Simulation summary

Formula; Space group; Theory; Remark; Formation energy [eV/atom]
Hf₃Pt₂PdZnIn₂; Amm2; HSE06 hybrid DFT; doubtful: it includes the strain energy of another functional's geometry; -0.88
Ir4Sn3Pb; Imm2; BEEF-vdW; -; -0.07
Zr₂PdGa; P4/mmm; AM05; -; -0.62
Ga8Te5Se2S; Pm; N12; doubtful: it includes the strain energy of another functional's geometry; -0.40
Ti₆RuFe; I4/mmm; r2SCAN meta-GGA; -; -0.22
Zr4Ta2NbVGe4; C2/m; r2SCAN meta-GGA; -; -0.74
CaCo₂SiP; I4mm; DFT-LDA; doubtful: it includes the strain energy of another functional's geometry; -0.91
Sn₄Cd₅PbSe₂Te₈; Amm2; vdW-DF; doubtful: it includes the strain energy of another functional's geometry; -0.31